Simulation summary

Crystal, Case, Functional, Remark, Result
gaseous MnMe, name: methylmanganese, ωB97M-V//ωB97X-D3(BJ), a ground state's spin is unsure, Mn 4s weight in the hole orbital created by vertical ionization 52 %; C 2p weight in the hole orbital created by vertical ionization 25 %; C 2s weight in the hole orbital created by vertical ionization 5 %; proportion of the orbital vacated on vertical ionisation lying outside the occupied shells of the free atoms 17 %; rms radius of the hole orbital for vertical ionization 2.0 angstrom
gaseous Mn(O2CH), name: (formato)manganese, ωB97M-V//ωB97X-D3(BJ), -, Mn 4s weight in the hole orbital created by vertical ionization 75 %; O 2p weight in the hole orbital created by vertical ionization 9 %; proportion of the orbital vacated on vertical ionisation lying outside the occupied shells of the free atoms 12 %; rms radius of the hole orbital for vertical ionization 1.8 angstrom